Simulation summary

[r2SCAN meta-GGA] RbThTeF3 (P3m1): volumetric mass density = 6.39 g/cm³, energy relative to competing phases = 42 meV/atom, cohesive energy = 5.23 eV per atom
[DFT (PBE)] In4AsTe4I (Pmm2): magnetic moment = 0.0 μ_B/atom
[HSE06 hybrid DFT] RhGeAs (Pmn2_1): volume per atom = 17 Å3/atom
[r²SCAN, from the Fermi surface] TaRh2B2 (Cc): average Drude plasma frequency = 2.24 eV
[rev-vdW-DF2] K2PdH4 (I4/mmm): formation energy per atom = -0.3 eV per atom
[r2SCAN meta-GGA] ThSbSe (P4/nmm): phonon-limited resistivity along the most conductive direction at 300 K = 14.39 uOhm cm, ratio of the largest to the smallest principal resistivity = 18.28, electrical resistivity due to phonon scattering at 77 K, calculated with Ziman's formula and the r2SCAN functional = 4.10 uOhm cm, r2SCAN phonon-limited TCR at 300 K = 0.35 % per K, Drude momentum relaxation time at T = 300 K calculated with r²SCAN = 11.7 fs, ħω_p (r²SCAN) = 4.47 eV
[derived from G0W0@r²SCAN] NaNbTe2 (R3m), gap: G0W0, wavelength: 1064, thickness: 500: calculated G0W0 band gap = 0.77 eV
[DFT (PBE)] ScIrAl2 (Fm-3m): volume per atom = 16 Å3/atom
[r2SCAN meta-GGA] CoSb (P6/mmm): largest atom-resolved magnetic moment = 0.87 μ_B, magnetic polarization J = 0.00 T, absolute spin polarisation at the Fermi level = 0.0 %, lowest energy among non-FM spin configurations, referenced to FM = -33 meV per magnetic atom
[r²SCAN+rVV10] Sn2SeBr2 (P-3m1): magnetic moment = 0.0 μ_B/atom
[r²SCAN+rVV10] PbPtCl6 (R-3m): volumetric mass density = 4.81 g/cm³, energy relative to competing phases = 70 meV/atom, cohesive energy = 3.07 eV per atom
[r2SCAN meta-GGA] NbP3 (Pnma): formation energy per atom = -0.4 eV per atom
[r²SCAN+rVV10] Pb3V2O8 (C2/c): formation energy per atom = -2.1 eV per atom; vs observed: Pb3V2O8 (P21/c): formation enthalpy -2374 kJ/mol (298 K)
[r2SCAN meta-GGA] ordered Mg0.5Cd0.5F2 (Cmc2_1): volume per atom = 12 Å3/atom
[r2SCAN meta-GGA] SrGa2Te4 (I422): volumetric mass density = 5.22 g/cm³, energy relative to competing phases = 12 meV/atom, cohesive energy = 3.24 eV per atom
[r²SCAN+D4] AlSbI5 (C2/m): magnetic moment = 0.0 μ_B/atom
[r2SCAN meta-GGA] Cd(SCN)2 (C2/m): volumetric mass density = 2.93 g/cm³, cohesive energy = 4.48 eV per atom
[r2SCAN meta-GGA] KCuSe (P6_3/mmc): volumetric mass density = 4.18 g/cm³, energy relative to competing phases = 13 meV/atom, cohesive energy = 3.23 eV per atom
[DD-r²SCANH with spin-orbit coupling] YBr3 (P6_3/m): bandgap difference (lowest direct − fundamental, DD-r2SCANH) = 0.00 eV
[r²SCAN+rVV10] Pr3NbSb5 (P6_3/mcm): volumetric mass density = 7.67 g/cm³, energy relative to competing phases = 91 meV/atom, DOS at EF = 0.51 per eV per atom
[r²SCAN, for the best-conducting or the mean polarisation] CaHfRh2 (Fm-3m) (remark: above a zero of ε1 at 2.55 eV that is too damped to count): lowest plasmon energy ħω_p (highest-conductivity or averaged polarization) = 11.12 eV
[DFT (PBEsol)] CsZnSiTe3 (C2/m): magnetic moment = 0.0 μ_B/atom
[r2SCAN meta-GGA] NaLiTe2O6 (R3): calculated band gap = 1.7 eV
[Boltzmann equation in PET-MAD, on a structure that the potential relaxed and DFT didn't] RbZn11P3I14 (Cm), temperature: 300: wave-like tunneling fraction of κL at 300 K from the Boltzmann transport equation with a machine learning potential = 45 %, proportion of heat-carrying phonon scattering due to 4-phonon interactions at 300 K (Peierls-Boltzmann equation, machine-learning force field) = 20 %, phonon mean free path at which the normalized cumulative κL reaches 0.5 (BTE with an MLFF, T = 300 K) = 7.3 nm